Simulation summary

| crystal | space group | case | functional | result |
|---|---|---|---|---|
| rhombohedral zinc tin trioxide (ZnSnO3) | No. 161 | biaxially strained by -3.6% in the (0001) plane, cell otherwise fixed | rigid-ion Morse (force field) | energy difference ΔE with respect to the unstrained lattice 41.84 meV per atom; average in-plane stress (tensile positive) -18.43 GPa |
| CuAu-ordered GaAlN2 | P-4m2 | -2% biaxial strain in the (001) plane | DFT (PBE) | energy difference ΔE with respect to the unstrained lattice 7.810 meV per atom; average in-plane stress (tensile positive) -5.652 GPa |
| trigonal SSe7W4 | No. 156 | [1-100] axis strained uniaxially by +1.2% | PBE+D3(BJ) | energy difference ΔE with respect to the unstrained lattice 1.640 meV per atom; σ (uniaxial, tension positive) 2.288 GPa |
| hexagonal SeTeW | No. 187 | biaxially strained by +3% in the (0001) plane, cell otherwise fixed | PBE+D3(BJ) | energy difference ΔE with respect to the unstrained lattice 23.13 meV per atom; average in-plane stress (tensile positive) 5.342 GPa |
| monoclinic Mo2W | No. 12 | under biaxial strain of +1% in the (001) plane | EAM (force field) | energy difference ΔE with respect to the unstrained lattice 4.744 meV per atom; average in-plane stress (tensile positive) 4.730 GPa |
| trigonal C4GeSi3 | No. 156 | under biaxial strain of -0.5% in the (0001) plane | r2SCAN meta-GGA | energy difference ΔE with respect to the unstrained lattice 1.051 meV per atom; average in-plane stress (tensile positive) -3.046 GPa |
| rhombohedral Cu7Mo6 | No. 166 | biaxially strained by +3% in the (0001) plane, cell otherwise fixed | EAM (force field) | energy difference ΔE with respect to the unstrained lattice 32.09 meV per atom; average in-plane stress (tensile positive) 11.68 GPa |
| tetragonal Ba6GeO10Si | No. 121 | under biaxial strain of -0.5% in the (110) plane | rigid-ion Morse (force field) | energy difference ΔE with respect to the unstrained lattice 0.338 meV per atom; average in-plane stress (tensile positive) -0.631 GPa |